Simulation summary

Q: What does HSE give for v_{Al}× (site 3 of 3) in a sheet of Al3 Ga1 N3 Sb1 (32-atom cell, from the pure elements) (remark: doubtful: it includes the strain energy of another functional's geometry)?
A: The E_form is 8.2 eV.

Task: estimate the AM05 result for Ag3 Cu3 Sc4 [Amm2] (remark: doubtful: it includes the strain energy of another functional's geometry).
Answer: ΔH_mix relative to Sc2Ag3 (I4/mmm) and Sc2Cu3 (I4/mmm) 24.99 meV/atom

Q: What does TM give for Co_{Pt} (site 3 of 3) in Pt1 S1 [P42/m] (6.25% Co)?
A: The total spin moment per cell is 1 μ_B and the largest single-site spin moment (m_max) is 1.044 μ_B.

Q: What does HSE give for the (1 0 0) face of P2 Ru2 Sc1 [I4/mmm] (4.0 Å film)?
A: The electron work function is 4.8 eV.

Task: estimate the GGA-PBEsol result for Rh substituting for Ti in anatase TiO2 [I41/amd] (1 in 10).
Answer: total spin moment per cell 1 μ_B and largest single-site spin moment (m_max) 0.517 μ_B

Q: What does GGA-PBEsol give for a neutral Au-on-In antisite in Ca3Au2AgIn3 [P31m] (27-atom cell, from the pure elements)?
A: The E_form is -0.1 eV.

Task: estimate the r²SCAN result for v_{Rh}× (site 2 of 4) in Ir1 Rh9 Ti2 [P4/mmm] (48-atom cell, from the pure elements).
Answer: E_form 2.8 eV

Q: What does rev-vdW-DF2 give for Pb_{Si} in beta1-Ni3Si (1 in 8)?
A: The electronic DOS in a window of about ±0.4 eV centered on the Fermi energy is 0.671 states/eV per atom.

Q: What does GGA-PBEsol give for Ti_{Bi} in As1 Bi1 Ca2 O6 [Cmc21] (1 in 4)?
A: The ΔE_sub is -2.9 eV.

Q: What does r²SCAN give for La8CoPd3 [R-3m] (remark: doubtful: it includes the strain energy of another functional's geometry)?
A: The ΔH_mix relative to La2Pd (R-3m) and La2Co (R-3m) is -12.68 meV/atom.

Q: What does PET-MAD-S 1.6 (machine-learned potential) give for CuPt-ordered InP0.5As0.5?
A: The volume per atom is 27 Å³ per atom.

Task: estimate the HSEsol result for the (1 1 0) face of Nb3 Ta2 Zr1 [P4/mmm] (7.0 Å film).
Answer: electron work function 4.8 eV